Calculated properties

Formula; Symmetry; Case; Theory; Remark; Result; experimental value
Hf2Zr2TiWN6; C2; -; vdW-DF-cx; -; volume 11.1 Å³ per atom; -
In2Ga2AlAs2P3; Cm; -; PBEsol+D3(BJ); -; mean electron mass 0.07 electron masses; -
rhombohedral Tl2ClBr; #166; -; DFT (PBEsol); doubtful; mean electron mass 0.30 electron masses; -
trigonal In2GaAs2Sb; #156; neutral indium vacancy (V_In) (next to 4 As), 24-atom cell, from the pure elements; r2SCAN meta-GGA; doubtful: it includes the strain energy of another functional's geometry; defect formation energy 3.72 eV; -
LaIr2As2; P4/nmm; (110) surface, 8.7 Å film; DFT (PBE); -; "mean distance to the nearest neighbour 2.592 Å; distance between the film's outermost nuclei 7.052 Å; shortest distance between two atoms 2.433 Å"; -
orthorhombic TaW2; #69; (001) slab, 6.8 Å film; DFT (PBEsol); -; surface energy 3.61 J/m²; -
orthorhombic SrPbZrTiO6; #25; -; MACE-MPA-0 (machine-learned potential); -; highest zone-centre vibration of the computed cell 736.4 cm⁻¹; -
4H-zinc selenide; -; (10-10) slab, 10.4 Å film; r2SCAN meta-GGA; -; electron affinity 3.89 eV; ZnSe (cubic, F-43m): electron affinity = 4.09 eV
rhombohedral Al3InO6; #146; -; RPBE; doubtful: it includes the strain energy of another functional's geometry; energy of mixing from In2O3 and Al2O3 in the R-3c structure 55.30 meV/atom; -
Si5P6O25; R-3; neutral Si vacancy (site 3 of 3), 36-atom cell; PW91; -; "net spin moment of the cell 4 μB; largest spin moment on one atom 0.707 μB"; -
PbSnSeTe; R3m; (11-20) surface, 6.6 Å film; r2SCAN meta-GGA; -; ionization potential 4.58 eV; -
goethite (HFeO2); -; neutral interstitial hydrogen (H_i), 32-atom cell; HSEsol; -; "calculated widest gap near the Fermi level 1.381 eV; calculated gap between filled and empty levels 0.679 eV; net spin moment of the cell 1 μB; largest spin moment on one atom 4.180 μB"; -